{"formula": "PtCu5 intermetallic", "sg": "P2/m", "xc": "DFT (PBE)", "average of the 12 shortest interatomic distances from the Cu site [Å]": 2.619}
{"formula": "SiSn", "sg": "Cm", "case": "-3% uniaxial strain along [010]", "xc": "GFN1-xTB (tight binding)", "total energy per atom referenced to zero strain [meV/atom]": 5.389, "uniaxial stress (+ tensile, − compressive) [GPa]": -1.864}